DFT results

When an O atom (neighbours Ga at 1.81 Å (which has 4 O), Ga at 1.86 Å (4 O), Ga at 2.11 Å (5 O)) in amorphous In-Ga-O with In:Ga = 1:5 (pristine, quenched model 6, 1 eV broadening, energies calibrated against the measured ZnO peak) is calculated with r²SCAN with a full core hole (remark: such values missed their lab check; a learned potential made the glass), the O K-edge onset energy (σ = 0.25 Mb) is 532.59 eV, the absorption-weighted mean photon energy ⟨E⟩ at the O K edge from 528 to 548 eV is 539.09 eV, the energy of the 1st of 3 peaks in the oxygen K-edge X-ray absorption spectrum is 534.2 eV, the hν at the 2nd of 3 O K-edge absorption maxima is 539.7 eV and the photon energy at the 3rd of 3 O K-edge absorption maxima is 544.8 eV.